Calculated properties

1. Mg₃Zn₂CdO₆ (space group Pm, #6), -2.4% uniaxial strain along [010]: rVV10 calculated smallest direct gap 1.064 eV
2. Sr₂SnS₄ (space group Ama2, #40), -1.2% biaxial strain in the (010) plane: mBJ calculated smallest direct gap 3.504 eV
3. Cd₂HgSeTe₂ (space group P3m1, #156): HSEsol calculated smallest direct gap 0.582 eV
4. In₂Ga₂PSbAs₂ (space group C2, #5), at 6 GPa: HSEsol calculated smallest direct gap 1.038 eV
5. SrGeF2I2 (space group R-3m): DFT-LDA calculated smallest direct gap 2.018 eV
6. Cs₂SnClI₅ (space group I4mm, #107): r²SCANh calculated smallest direct gap 1.209 eV
7. InF₃ (space group R3̄c, #167): HSE06@PBE calculated smallest direct gap 6.396 eV [experiment: band gap = 8.2 eV]
8. TiGeO4 (space group P21/c), -3% uniaxial strain along [100]: DFT-LDA calculated smallest direct gap 1.496 eV